Computed values

Task: estimate the DFT (r2SCAN) result for Eu2Fe2Ge2C [C2/m].
Answer: EFG Vzz (Ge) 13.5 ×10²¹ V/m², ηQ(Ge) 0.42, magnitude of CQ(Ge) 64.1 MHz, highest nuclear quadrupole resonance frequency of germanium 10.5 MHz, EFG Vzz (C) -2.74 ×10²¹ V/m² and ηQ(C) 0.26